Calculated properties

monoclinic AlB₂N₂P in Cm, -1% axial strain in the [001] direction; PBE+D3(BJ); static dielectric constant 10.1
ScInN2 in C2/m, +2.25% shear strain between [001] and [010]; DFT (PBEsol); static dielectric constant 47.4
monoclinic La₂Si₂O₇ in P2₁/m, biaxially strained by +1.5% in the (001) plane; r2SCAN+D3(BJ)-ATM; static dielectric constant 11.0
orthorhombic GeSiO₄ in Cmmm, biaxially strained by +3% in the (001) plane; DFT (PBEsol); static dielectric constant 15.8
c-BN, -2.4% axial strain in the [110] direction; DFT (PBE); static dielectric constant 6.9; vs observed: unstrained BN (cubic, F-43m): static permittivity 7.1 (300 K, IR reflectivity)
rhombohedral WTeO₆ in R3̄, biaxially strained by +1% in the (0001) plane; DFT (PBE); static dielectric constant 36.9
hexagonal MgS in P6₃mc, biaxially strained by -0.75% in the (112̄0) plane; DFT (PBEsol); static dielectric constant 6.7; vs observed: unstrained MgS (rock salt, Fm-3m): static permittivity 11
trigonal MgZnO₂ in P3m1, (0001) in-plane biaxial strain of +3%, no out-of-plane cell relaxation; DFT (PBE); static dielectric constant 9.0
wurtzite LiF, (0001) in-plane biaxial strain of +2%, no out-of-plane cell relaxation; DFT (PBEsol); static dielectric constant 4.7; vs observed: unstrained LiF (Fm-3m): static permittivity 9 (298 K, dc)
cubic perovskite CsCdCl₃; DFT (PBEsol); static dielectric constant 12.2
rock-salt RbBr; RPBE; static dielectric constant 6.8; vs observed: static permittivity 4.884 (300 K)
rhombohedral CdCl₂ in R3̄m; r2SCAN+D3(BJ)-ATM; static dielectric constant 6.4